Simulation summary

A 2D form of HfAg<sub>2</sub>Cl<sub>6</sub> was studied in DFT (r2SCAN), where its lattice parameter a equals 6.729 angstrom and its thickness d from the bottommost to the topmost atom equals 2.878 angstrom.
η2-CuAl in C2/m, No. 12 was studied in DFT (r2SCAN), where its lattice parameter a equals 11.98 angstrom, its b-axis lattice constant equals 4.062 angstrom and its c lattice constant equals 6.859 angstrom.
A (100) thin film of PtTi<sub>2</sub> (ca. 8 Å thick) was studied in DFT (PBEsol), where its lattice parameter a equals 3.132 angstrom, its b-axis lattice constant equals 9.487 angstrom, its average distance from each atom to its closest neighbor equals 2.647 angstrom and its thickness d from the bottommost to the topmost atom equals 6.165 angstrom.
An As-on-O substitution in zircon-type ZrSiO<sub>4</sub> (1 out of 32) was studied in hybrid DFT (HSE06), where its lattice parameter a equals 6.698 angstrom, its c lattice constant equals 6.032 angstrom, its d<sub>avg</sub> (doped site to nearest atom) equals 2.133 angstrom and its relative change in volume per atom equals 3.562 %.
A S-on-O substitution (site 1 of 4) in orthorhombic VTiNb<sub>2</sub>O<sub>8</sub> in Imm2, No. 44 (1 out of 24) was studied in DFT (r2SCAN), where its lattice parameter a equals 6.878 angstrom, its b-axis lattice constant equals 6.637 angstrom, its c lattice constant equals 6.073 angstrom, its average distance from the dopant site to its 3 nearest neighbors equals 2.306 angstrom and its relative change in volume per atom equals 3.612 %.
Within DFT (r2SCAN), orthorhombic Bi<sub>3</sub>La<sub>7</sub>N<sub>2</sub> in Cmmm, No. 65 is found to have a lattice parameter a of 5.166 angstrom, a b-axis lattice constant of 26.07 angstrom, a c lattice constant of 5.006 angstrom, a volumetric mass density of 8.017 g/cc, an average distance from each atom to its closest neighbor of 2.757 angstrom and a minimum nearest-neighbour distance of 2.417 angstrom.
Ga substituting for Si in TaVSi in Pnma (1 in 8) was studied in DFT (r2SCAN), where its lattice parameter a equals 6.554 angstrom, its b-axis lattice constant equals 3.374 angstrom, its c lattice constant equals 7.903 angstrom, its average distance from the dopant site to its 9 nearest neighbors equals 2.604 angstrom and its relative change in volume per atom equals 0.627 %.
Within DFT (r2SCAN), a Ti-on-Fe substitution in CuAl2-type Sn<sub>2</sub>Fe (1 out of 8) (remark: not the ground state) is found to have a lattice parameter a of 6.683 angstrom, a c lattice constant of 5.306 angstrom, an average distance from the dopant site to its 10 nearest neighbors of 2.854 angstrom and a relative change in volume per atom of 2.196 %.
tetragonal MgGeP<sub>2</sub> in I-42d, No. 122 was studied in DFT (r2SCAN), where its lattice parameter a equals 5.757 angstrom and its c lattice constant equals 10.62 angstrom.
Within DFT (r2SCAN), a Br-on-S substitution in WC-type HfS (1 out of 18) is found to have a lattice parameter a of 3.401 angstrom, a c lattice constant of 3.446 angstrom, an average distance from the dopant site to its 6 nearest neighbors of 2.688 angstrom and a relative change in volume per atom of 0.786 %.
Within DFT (r2SCAN), rhombohedral SnSrK<sub>2</sub>Cl<sub>6</sub> in R3, No. 146 is found to have a lattice parameter a of 7.666 angstrom and a c lattice constant of 19.23 angstrom.
Within DFT (r2SCAN), a Ge-on-Al substitution (site 2 of 2) in tetragonal Al<sub>2</sub>GaInP<sub>4</sub> in I-4, No. 82 (1 out of 10) is found to have a lattice parameter a of 5.593 angstrom, a c lattice constant of 11.12 angstrom, an average distance from the dopant site to its 4 nearest neighbors of 2.429 angstrom and a relative change in volume per atom of 0.467 %.